Na4PbSi2Te6 (C2); r2SCAN+rVV10; conduction-band effective mass 0.48 mₑ